Compound	Functional	Remark	Result
CH2CHCH2* + O* → CH2CHCH* + OH* on Ir(111)	rev-vdW-DF2	a lower path, on which other bonds change too, may exist	d_TS(C-H), breaking bond 1.43 Å; TS H···O distance (bond formation) 1.19 Å; modulus of the imaginary harmonic frequency of the transition structure on a rigid slab 1348 cm^-1; q_Bader(ads) at the TS -0.65 e; ΔE_ZPE‡ for the forward reaction -0.16 eV
H-elimination step cyclo[CH(CH2CH3)CH2CH2CH2CH2CH2]* → cyclo[C(CH2CH3)CH2CH2CH2CH2CH2]* + H* on an Mo(110) slab	rev-vdW-DF2	-	d_TS(C-H), breaking bond 1.58 Å; modulus of the imaginary harmonic frequency of the transition structure on a rigid slab 1029 cm^-1; q_Bader(ads) at the TS -0.43 e; ΔE_ZPE‡ for the forward reaction -0.19 eV
CH3NC(CH3)O* + O* → CH3C(O)NCH2* + OH* on Ru(10-15)	rev-vdW-DF2	-	d_TS(C-H), breaking bond 1.53 Å; TS H···O distance (bond formation) 1.14 Å; modulus of the imaginary harmonic frequency of the transition structure on a rigid slab 942 cm^-1; q_Bader(ads) at the TS -1.24 e; ΔE_ZPE‡ for the forward reaction -0.17 eV
the reaction CH3CH2CH3* → CH3CH2CH2* + H* on Rh(111)	rev-vdW-DF2	-	d_TS(C-H), breaking bond 1.58 Å; modulus of the imaginary harmonic frequency of the transition structure on a rigid slab 903 cm^-1; q_Bader(ads) at the TS 0.01 e; ΔE_ZPE‡ for the forward reaction -0.14 eV